r2SCAN meta-GGA run on Au6GaSn [R-3], 119Sn Mössbauer resonance finished: δ_IS (Sn, rel. to CaSnO3 or SnO2) = 2.14 mm/s, quadrupole splitting ΔE_Q of Sn = -1.16 mm/s, EFG tensor eigenvalue V_zz for Sn = 14.0 ×10²¹ V/m², electric field gradient asymmetry η at the tin nucleus = 0.04
r2SCAN meta-GGA run on Ca6Pd5Sn [Immm], 119Sn Mössbauer spectrum finished: δ_IS (Sn, rel. to CaSnO3 or SnO2) = 2.14 mm/s
r2SCAN meta-GGA run on Sc2Au2Sn [P4/mbm], 119Sn Mössbauer resonance finished: δ_IS (Sn, rel. to CaSnO3 or SnO2) = 1.85 mm/s, quadrupole splitting ΔE_Q of Sn = -0.31 mm/s, EFG tensor eigenvalue V_zz for Sn = 3.71 ×10²¹ V/m², electric field gradient asymmetry η at the tin nucleus = 0.00
r2SCAN meta-GGA run on Ba2Au3Al4Sn [P-4m2], 119Sn Mössbauer spectrum finished: δ_IS (Sn, rel. to CaSnO3 or SnO2) = 2.07 mm/s, quadrupole splitting ΔE_Q of Sn = 1.53 mm/s, EFG tensor eigenvalue V_zz for Sn = -18.4 ×10²¹ V/m², electric field gradient asymmetry η at the tin nucleus = 0.00
r2SCAN meta-GGA run on LaIrSn [P-62m], 119Sn Mössbauer resonance finished: δ_IS (Sn, rel. to CaSnO3 or SnO2) = 1.76 mm/s, quadrupole splitting ΔE_Q of Sn = 0.77 mm/s, EFG tensor eigenvalue V_zz for Sn = -9.21 ×10²¹ V/m², electric field gradient asymmetry η at the tin nucleus = 0.16
r2SCAN meta-GGA run on Zr6SnSb2 [P-62m], 119Sn Mössbauer spectrum finished: δ_IS (Sn, rel. to CaSnO3 or SnO2) = 1.73 mm/s, quadrupole splitting ΔE_Q of Sn = 0.85 mm/s, EFG tensor eigenvalue V_zz for Sn = -10.3 ×10²¹ V/m², electric field gradient asymmetry η at the tin nucleus = 0.00
r2SCAN meta-GGA run on SrPd2AlSn [P4/nmm], 119Sn Mössbauer resonance finished: δ_IS (Sn, rel. to CaSnO3 or SnO2) = 1.84 mm/s, quadrupole splitting ΔE_Q of Sn = -0.16 mm/s, EFG tensor eigenvalue V_zz for Sn = 1.87 ×10²¹ V/m², electric field gradient asymmetry η at the tin nucleus = 0.00
r2SCAN meta-GGA run on HfSnF6 [Fm-3m], 119Sn Mössbauer resonance finished: δ_IS (Sn, rel. to CaSnO3 or SnO2) = 4.72 mm/s, quadrupole splitting ΔE_Q of Sn = 0.00 mm/s
r2SCAN meta-GGA run on Sr2Au2Sn [C2/c], 119Sn Mössbauer spectrum finished: δ_IS (Sn, rel. to CaSnO3 or SnO2) = 1.86 mm/s, quadrupole splitting ΔE_Q of Sn = -0.63 mm/s, EFG tensor eigenvalue V_zz for Sn = 7.59 ×10²¹ V/m², electric field gradient asymmetry η at the tin nucleus = 0.22
r2SCAN meta-GGA run on Pd6GaSn [P4/mmm], 119Sn Mössbauer resonance finished: δ_IS (Sn, rel. to CaSnO3 or SnO2) = 1.66 mm/s, quadrupole splitting ΔE_Q of Sn = -0.05 mm/s, EFG tensor eigenvalue V_zz for Sn = 0.55 ×10²¹ V/m², electric field gradient asymmetry η at the tin nucleus = 0.00
r2SCAN meta-GGA run on CaSnO3 [I4/mcm], 119Sn Mössbauer resonance finished: δ_IS (Sn, rel. to CaSnO3 or SnO2) = -0.01 mm/s, quadrupole splitting ΔE_Q of Sn = -0.06 mm/s, EFG tensor eigenvalue V_zz for Sn = 0.72 ×10²¹ V/m², electric field gradient asymmetry η at the tin nucleus = 0.00
r2SCAN meta-GGA run on Sc6SnSe3 [P21/m], 119Sn Mössbauer resonance finished: δ_IS (Sn, rel. to CaSnO3 or SnO2) = 1.76 mm/s, quadrupole splitting ΔE_Q of Sn = 0.61 mm/s, EFG tensor eigenvalue V_zz for Sn = -7.19 ×10²¹ V/m²
r²SCAN+rVV10 run on Ag2MnSnSe4 [Pmn21], 119Sn Mössbauer resonance finished: δ_IS (Sn, rel. to CaSnO3 or SnO2) = 1.68 mm/s, quadrupole splitting ΔE_Q of Sn = -0.14 mm/s, EFG tensor eigenvalue V_zz for Sn = 1.68 ×10²¹ V/m², electric field gradient asymmetry η at the tin nucleus = 0.30
r2SCAN meta-GGA run on Y2Sc2Sn2C [I4/mmm], 119Sn Mössbauer resonance finished: δ_IS (Sn, rel. to CaSnO3 or SnO2) = 1.75 mm/s, quadrupole splitting ΔE_Q of Sn = 0.11 mm/s, EFG tensor eigenvalue V_zz for Sn = -1.38 ×10²¹ V/m², electric field gradient asymmetry η at the tin nucleus = 0.00
r²SCAN+rVV10 run on SnSbAs [Imm2], 119Sn Mössbauer spectrum finished: δ_IS (Sn, rel. to CaSnO3 or SnO2) = 2.47 mm/s, quadrupole splitting ΔE_Q of Sn = 0.23 mm/s, EFG tensor eigenvalue V_zz for Sn = -2.77 ×10²¹ V/m², electric field gradient asymmetry η at the tin nucleus = 0.30
r²SCAN+rVV10 run on Y2SnBi [Cmcm], 119Sn Mössbauer resonance finished: δ_IS (Sn, rel. to CaSnO3 or SnO2) = 1.90 mm/s, quadrupole splitting ΔE_Q of Sn = 1.31 mm/s, EFG tensor eigenvalue V_zz for Sn = -15.1 ×10²¹ V/m², electric field gradient asymmetry η at the tin nucleus = 0.54
r2SCAN meta-GGA run on Mg2Al3Sn [R-3m], 119Sn Mössbauer resonance finished: δ_IS (Sn, rel. to CaSnO3 or SnO2) = 2.09 mm/s, quadrupole splitting ΔE_Q of Sn = -0.02 mm/s
r2SCAN meta-GGA run on Ba2ZrSnO6 [Fm-3m], 119Sn Mössbauer resonance finished: δ_IS (Sn, rel. to CaSnO3 or SnO2) = 0.06 mm/s, quadrupole splitting ΔE_Q of Sn = 0.00 mm/s
r²SCAN+rVV10 run on Rb2MgSnTe4 [I-42m], 119Sn Mössbauer spectrum finished: δ_IS (Sn, rel. to CaSnO3 or SnO2) = 1.78 mm/s, quadrupole splitting ΔE_Q of Sn = 0.13 mm/s, EFG tensor eigenvalue V_zz for Sn = -1.58 ×10²¹ V/m², electric field gradient asymmetry η at the tin nucleus = 0.00
r²SCAN+rVV10 run on CuZn2SnSe4 [I-42m], 119Sn Mössbauer resonance finished: δ_IS (Sn, rel. to CaSnO3 or SnO2) = 3.05 mm/s, quadrupole splitting ΔE_Q of Sn = 0.21 mm/s, EFG tensor eigenvalue V_zz for Sn = -2.48 ×10²¹ V/m², electric field gradient asymmetry η at the tin nucleus = 0.00
r2SCAN meta-GGA run on Ba2Zn3In4Sn [P-4m2], 119Sn Mössbauer resonance finished: δ_IS (Sn, rel. to CaSnO3 or SnO2) = 2.16 mm/s, quadrupole splitting ΔE_Q of Sn = 0.87 mm/s, EFG tensor eigenvalue V_zz for Sn = -10.5 ×10²¹ V/m², electric field gradient asymmetry η at the tin nucleus = 0.00
r2SCAN meta-GGA run on La4Sn2Bi [I-42d], 119Sn Mössbauer resonance finished: δ_IS (Sn, rel. to CaSnO3 or SnO2) = 1.90 mm/s, quadrupole splitting ΔE_Q of Sn = -0.43 mm/s, EFG tensor eigenvalue V_zz for Sn = 4.92 ×10²¹ V/m², electric field gradient asymmetry η at the tin nucleus = 0.58
r2SCAN meta-GGA run on Cu6CoSnS8 [F-43m], 119Sn Mössbauer resonance finished: δ_IS (Sn, rel. to CaSnO3 or SnO2) = 1.55 mm/s, quadrupole splitting ΔE_Q of Sn = 0.00 mm/s
r2SCAN meta-GGA run on Au2Al2Sn [P63/mmc], 119Sn Mössbauer resonance finished: δ_IS (Sn, rel. to CaSnO3 or SnO2) = 1.99 mm/s, quadrupole splitting ΔE_Q of Sn = -0.72 mm/s, EFG tensor eigenvalue V_zz for Sn = 8.70 ×10²¹ V/m², electric field gradient asymmetry η at the tin nucleus = 0.00